## wurtzite aluminum nitride in P6_3mc, Be-on-Al substitution adjacent to a Sc-on-Al substitution, charge 0, spin 1/2, about C1 symmetry, nucleus: N with 4 Al at 1.89 to 1.90 Å, 2.87 Å from the atom with the most spin
HSE06 results
isotropic part of the nitrogen-14 hyperfine tensor: 3.88 MHz
¹⁴N dipolar HFCC A_dip (A∥ = A_iso + 2A_dip): 2.56 MHz
¹⁴N nuclear quadrupole coupling constant: 0.17 MHz
asymmetry parameter η: 0.65
Voronoi spin population of the atom: 0.044 electrons
atomic s spin population ρs (PAW sphere): 0.002 electrons